First-principles data

Q: What does HSE06 on r²SCAN geometries give for an O atom (bonded to 3 In; 3.34 Å from the defect) at interstitial H (charge -1; as a hydroxyl; nearest metals Zn at 2.4 Å, In at 2.5 Å, In at 2.5 Å, In at 2.6 Å and In at 2.9 Å) in amorphous In-Ga-Zn oxide (In:Ga:Zn = 2:3:1) (remark: such values missed their lab check; a learned potential made the glass; metals trap two of the electrons, and in HSE06 such forms are almost never as stable as charge +1; includes a lasting rearrangement of the glass)?
A: The C_Q(¹⁷O) is -4.41 MHz.

Q: What does DD-r²SCAN give for Sn on Si's site next to interstitial Si in diamond cubic Si in Fd-3m (net spin 1 μB at charge +1 and 0 μB at charge 0, in a metastable form at charge +1) (remark: one charge is never the lowest (negative U); it has rearranged away from the named sites; the pair isn't bound at some charges)?
A: The generalized coordinate change ΔQ, charge states +1/0 is 8.88 amu^½ Å and the maximum ionic displacement between the +1 and 0 charge states is 1.28 Å.

Q: What does rev-vdW-DF2//r²SCAN+rVV10 give for tricarbonyl(trimethylenemethane)ruthenium adsorbed on a full inhibitor layer of benzenethiol (bound by PhSH + NH2* → C6H5S* + NH3; 3.4 per nm²) on amorphous Si3N4 with 4.3 NH2 and 4.3 NH per nm² (1.16 nm² cell) (remark: not checked against measurements; one patch of a glass that a learned potential made; the slab has a lower form)?
A: The adsorption energy for molecular (undissociated) adsorption, negative if favourable is -0.42 eV.

Q: What does rev-vdW-DF2//r²SCAN+rVV10 give for MoO2Cl2 adsorbed on a full inhibitor layer of (dimethylamino)trimethylsilane (bound by SiMe3(NMe2) → SiC5H14N* + ½ H2; 2.0 per nm²) on pristine Mo(110) (1.54 nm² supercell) (remark: not checked against measurements)?
A: The adsorption energy for molecular (undissociated) adsorption, negative if favourable is -1.51 eV.

Q: What does r²SCAN-D4//PBE0-D3(BJ) give for the gas-phase reaction WF5(hmds) → WF5 + hmds (hmds: bis(trimethylsilyl)amido) (remark: not checked against measurements)?
A: The BDE_298 is 362.3 kJ/mol.

Q: What does LDA give for zinc-blende-type GaN alloyed with Ca and Hf at cation fractions of 16.7% and 16.7%, respectively (zero stress, one Ga$_{32}$Ca$_8$Hf$_8$N$_{48}$ special quasirandom structure (SQS)) (remark: not checked against measurements)?
A: The ΔE vs. wurtzite (B4) is 43.3 meV per formula unit.

Task: estimate the ωB97M-V//ωB97X-D3(BJ) result for gaseous CrH2 (name: chromium dihydride).
Answer: E(anion//anion) − E(anion//neutral) -0.76 eV

Q: What does r²SCAN-D4/SMD//B3LYP-D4 give for the aqueous cleavage of the Si-N bond of Si(OH)3-NHSiF3 (a cluster model of silicon nitride) by H3PO4 (3 further explicit waters, etchant at 1 mol/L, associative path) (remark: this method missed its lab check)?
A: The G$_{rel}$ of the reactant complex (RC) at 25 °C, with the infinitely separated reactants set to zero is 11.6 kJ/mol, the Gibbs free energy change at 25 °C from the separated reactants to transition state 1 (Si-O bond-forming step) is 38.2 kJ/mol, the Gibbs free energy of the first intermediate (adduct) relative to the separated reactants at 25 °C is 25.9 kJ/mol, the relative Gibbs energy of TS2 (hydrogen transfer, 25 °C, separated reactants as zero) is 41.1 kJ/mol, the free energy of intermediate 2 (an adduct) with respect to the isolated reactants at 25 °C is 31.1 kJ/mol and the ΔG(separated reactants → H-transfer TS3) at 25 °C is 55.3 kJ/mol.

Q: What does rev-vdW-DF2//r²SCAN+rVV10 give for InMe3 adsorbed on hydroxylated bixbyite In2O3(111), with 3.4 bridging OH per nm² (coverage 0.56 per nm², intact) (remark: not checked against measurements; at best metastable, as a reacted form is lower in r2SCAN+rVV10)?
A: The adsorption energy, negative when adsorption is favourable is -1.17 eV.

Task: estimate the r²SCAN-D4//rev-vdW-DF2 result for solid Ca(C14H23)2(thf) (C14H23 has SMILES CC(C)c1cc(C(C)C)c(C(C)C)[cH-]1) (molecular crystal, space group C2/c, 2 formula units per primitive cell, hypothetical packing copied from the Sr analogue) (remark: the same calculation in rev-vdW-DF2 missed its lab check on differences between like compounds).
Answer: static energy of sublimation ΔE$_{sub}$, phonons and molecular vibrations excluded 152.5 kJ/mol, approximate solid-to-gas enthalpy change at 298 K (static energy change − 2RT) 147.6 kJ/mol and D4 London dispersion contribution to the sublimation energy (no vibrations) 102.6 kJ/mol

Q: What does r²SCAN+rVV10 with PBEsol's Born charges and ε∞ give for oxygen-deficient Al-doped rutile TiO$_2$ (2 Ti-site Al and 1 O vacancy in 8 f.u.) (most stable configuration found, (001)-oriented film, +1% in-plane biaxial strain, Cm symmetry, axes of the ideal rutile cell, a ≤ b, monodomain, fixed strain, 0 K) (remark: this method missed its lab check; undoped rutile TiO2 comes out much too soft)?
A: The minimum principal static relative permittivity is 26.8, the intermediate principal static relative permittivity is 29.5 and the static relative permittivity ε$_r$ (maximum principal value) is 70.8.

Task: estimate the ωB97X-D3(BJ) result for the product complex of the gas-phase ligand exchange ZrF4 + AlCl3 → ZrClF3 + AlCl2F (singlet).
Answer: separation of the aluminum and fluorine atoms between which the reaction forms a bond 1.78 Å and Al-F MBO (bond formed on reaction) 0.68

Q: What does r²SCAN-D4//ωB97X-D3(BJ) give for the gas-phase dissociative ionization e⁻ + BH2(NHMe) → BH2 + NHMe⁺ (rearranged) + 2 e⁻ (remark: not checked against measurements)?
A: The thermochemical threshold at 0 K is 11.75 eV.

Task: estimate the r²SCAN+rVV10 result for SiHCl$_3$ adsorbed on a bare NiSi(010) slab, Pnma convention with the shortest lattice constant along b (undissociated, 0.89 molecules/nm²) (remark: the thin slab distorts; the surface is metastable, as it has a lower form; at best metastable, as a reacted form is lower in r2SCAN+rVV10).
Answer: surface deformation energy 0.28 eV, adsorbate strain energy (distortion/interaction analysis) 4.13 eV, interaction energy (E$_{int}$) of the distorted fragments, adsorbate and surface -5.89 eV, non-local van der Waals contribution to the adsorption energy -0.47 eV, change in zero-point energy upon adsorption -0.03 eV and highest harmonic wavenumber of the adsorbate 1196 cm-1

Task: estimate the ωB97M-V//PBE0-D3(BJ) result for the gas-phase reaction SnH3(NEt2) → SnH3(NHEt) + C2H4 (remark: not checked against measurements).
Answer: enthalpy of reaction at 298 K 74.6 kJ/mol, reaction Gibbs free energy at 298 K and 1 bar 25 kJ/mol, reaction Gibbs free energy at 500 K and 1 bar -9 kJ/mol and reaction Gibbs free energy at 700 K and 1 bar -43 kJ/mol

Task: estimate the LAK on r²SCAN geometries result for an In atom (bonded to 5 O; 3.55 Å from the defect) at an O vacancy (charge 0; the missing O was bonded to 1 In, 1 Ga and 2 Zn; nearest metals Zn at 1.7 Å, In at 1.7 Å, Ga at 2.0 Å, Zn at 2.4 Å and Zn at 3.5 Å) in amorphous indium gallium zinc oxide with an atomic ratio of In:Ga:Zn = 2:1:3 (remark: such values missed their lab check, which had only other elements; a learned potential made the glass; it may ionize in a larger cell; includes a lasting rearrangement of the glass; the sign means little, as η is near 1).
Answer: ¹¹⁵In quadrupolar coupling constant C_Q 182 MHz

Task: estimate the PBE0-D3(BJ) result for the gas-phase reaction HfCl4(OH2) → HfCl4 + H2O.
Answer: R(Hf-O_LG) in the reactant, LG = leaving group 2.346 Å, overall Wiberg-Mayer bond order between the leaving ligand and the rest of the complex 0.28, relaxed force constant (1/compliance constant) of the scissile bond 63 N/m, q$_{Bader}$(LG), reactant (LG = leaving group) 0.04 e and ΔE$_{elec}$ for dissociation into unrelaxed fragments 95 kJ/mol

Q: What does r²SCAN+rVV10 give for a short-circuited Nb(110)/ZrO$_2$(001)/Nb(110) capacitor with a polar Pca2_1 film (body-centred cubic Nb strained onto a film of 8 cation planes, atomically abrupt contacts, single-domain state, zero of polarisation at cubic fluorite) (remark: not checked against measurements)?
A: The internal electric field along the film normal (positive along the polarization) is -1.7 MV/cm.

Q: What does rev-vdW-DF2 give for the reaction Co(CO)* → Co* + CO* on Si-terminated CoSi2(111) precovered with 2.7 Co per nm² (surface cell area 1.12 nm²) (remark: this method missed its lab check on clean surfaces' barriers; the program warned about an electronic state; only an estimate, as no saddle converged)?
A: The reverse barrier referenced to the products adsorbed separately is 1.07 eV.

Q: What does HSE06 on r²SCAN geometries give for an O atom (neighbours Ga at 1.84 Å (which has 4 O), In at 2.08 Å (5 O), In at 2.23 Å (6 O); 3.3 Å from the defect) at an O vacancy holding one H (charge 0; as H on metal; the missing O was bonded to 2 In, 1 Ga and 1 Zn; nearest metals Zn at 1.9 Å, Ga at 2.0 Å, In at 2.1 Å, In at 2.2 Å and Ga at 3.7 Å) in amorphous indium gallium zinc oxide with an atomic ratio of In:Ga:Zn = 3:1:2 (remark: not checked against measurements; a learned potential made the glass; it may ionize in a larger cell; this form is never the stable one in HSE06)?
A: The one-third of the trace of the ¹⁷O hyperfine tensor is -52.5 MHz, the principal ¹⁷O HFCC (smallest in magnitude) is -46.2 MHz, the ¹⁷O hyperfine principal value (intermediate in magnitude) is -46.4 MHz and the largest-magnitude principal value of the ¹⁷O hyperfine tensor is -64.8 MHz.

Q: What does LAK give for pašavaite (Pb$_2$Pd$_3$Te$_2$) (r²SCAN meta-GGA geometry, axes labelled b, c, a from longest to shortest)?
A: The mean Fermi velocity v$_F$ is 6.59 ×10⁵ m/s.

Q: What does r²SCAN+rVV10//rev-vdW-DF2 give for the reaction Al(CH3CH(CH3)O)(CH3)2* → Al(CH3CH(CH3)O)(CH3)* + CH3* on Al-terminated γ-TiAl(110) (remark: the same calculation in rev-vdW-DF2 missed its lab check; the slab's lower magnetic state isn't used; the top lies below the separated reactants or products)?
A: The reaction barrier measured from the adsorbed reactant is 0.03 eV and the apparent activation energy relative to the gas-phase reactant is -2.13 eV.

Task: estimate the RPBE-D3//r²SCAN+rVV10 result for H2Se adsorbed on hydroxylated anatase TiO2(001), with 4.7 terminal OH per nm² (coverage 0.78 per nm², intact) (remark: not checked against measurements; the real surface's reconstruction is left out).
Answer: adsorption energy, negative when adsorption is favourable -0.42 eV

Q: What does LAK + Boltzmann transport with a constant mean free path give for orthorhombic BaNi$_2$Si$_2$ in Cmcm, no. 63 (r²SCAN meta-GGA geometry, axes labelled c, a, b from longest to shortest) (remark: the same calculation in r2SCAN missed its lab check; the mean Hall coefficient's sign depends on the scattering that is assumed)?
A: The weak-field ordinary Hall coefficient at 295 K with the magnetic field along the a axis is -0.293 ×10⁻¹⁰ m³/C, the ordinary low-field Hall coefficient R$_H$ for B ∥ b at 295 K (negative for electrons) is 5.41 ×10⁻¹⁰ m³/C, the ordinary Hall resistivity per unit field ρ$_H$/B at 295 K for weak B along c (negative for electron-like conduction) is -7.02 ×10⁻¹⁰ m³/C and the ordinary Hall coefficient R$_0$ in the weak-field limit at 295 K, averaged over directions (negative for electron-like carriers) is -0.635 ×10⁻¹⁰ m³/C.

Task: estimate the ωB97M-V//r²SCAN+rVV10 result for the ligand transfer F* + BBr3 → Br* + BFBr2, which hands Br to a top Hf atom (originally bonded to 6 F) on (100) surface of HfF$_4$ (1.52 nm² surface cell) (remark: r2SCAN+rVV10 missed its lab check on barriers; a lower path may exist).
Answer: barrier height measured from the adsorbed state 0.35 eV, transition-state energy relative to the separated reactants -0.35 eV, activation energy of the reverse reaction, measured from the adsorbed products 0.35 eV and overall energy barrier, desorption included (largest energy rise from any state to any later state) 0.35 eV

Task: estimate the PBE0-D3(BJ)//ωB97X-D3(BJ) result for the process AsF(g) + e⁻ → As⁺(g) + F(g) + 2e⁻ (remark: not checked against measurements; an atom's spin-orbit lowering may be too small).
Answer: thermochemical threshold at 0 K 13.98 eV

Task: estimate the ωB97M-V without VV10//ωB97X-D3(BJ) result for gaseous AsHCl2 (name: dichloroarsine) (remark: not checked against measurements).
Answer: orientationally averaged static electronic polarizability 9.06 Å³

Task: estimate the PBE0-D3(BJ)//ωB97X-D3(BJ) result for the gas-phase dissociative ionization e⁻ + ZrCp(OH)3 → Zr(OH)3 + Cp⁺ + 2 e⁻ (remark: not checked against measurements).
Answer: thermochemical threshold at 0 K 12.10 eV

Task: estimate the scalar-relativistic r²SCAN result for the isolated neutral La–W diatomic system (for the lowest-energy unrestricted determinant found) (remark: spin-contaminated, so the true ground state's may differ).
Answer: net unpaired electron count at an internuclear distance of 1.8 Å 1 and net unpaired electron count at an internuclear distance of 2 Å 1

Q: What does r²SCAN give for GaN with 8.33% cation-site Gd doping in the layered-hexagonal (h-BN-type) phase, layers held planar (Ga$_{44}$Gd$_4$N$_{48}$ SQS supercell, one configuration, coherent with wurtzite (0001) at +3% biaxial strain) (remark: not checked against measurements)?
A: The energy above the wurtzite film is 383.8 meV per formula unit.

Task: estimate the r²SCAN+rVV10 result for a short-circuited Mo(110)/Hf$_{0.5}$Zr$_{0.5}$O$_2$(001)/Mo(110) capacitor with a polar Pca2_1 film (monodomain layer 8 cation planes thick, ordered cation sublattice, abrupt junctions, bcc Mo strained to be commensurate with the layer, P measured from cubic fluorite, O-rich upper interface (1/6 extra per outermost cation), polarized toward it) (remark: not checked against measurements).
Answer: ratio of the out-of-plane polarization in the middle of the film to that of the bulk 100 %

Q: What does a mean-field microkinetic model on RPBE//rev-vdW-DF2 (worse than guessing on published processes) give for thermal ALD of ruthenium on the (0001) surface of ruthenium by sequential exposure to (η5-C5H5)Ru(CO)2CH3 and CH$_3$CH(CH$_3$)OH (doses: 10 Pa for 2 s then 100 Pa for 10 s, with 5 s purges) (remark: this model missed its lab check; the model has no sink for the precursor's carbon, so any that stays limits growth; no growth of Ru, with solid C favoured; that may be false, as this functional puts deposition too far uphill)?
A: The net growth per cycle (GPC) of Ru at 200 °C is 0.00 atoms/nm², the net growth per cycle (GPC) of Ru at 300 °C is 0.00 atoms/nm² and the net growth per cycle (GPC) of Ru at 400 °C is 0.00 atoms/nm².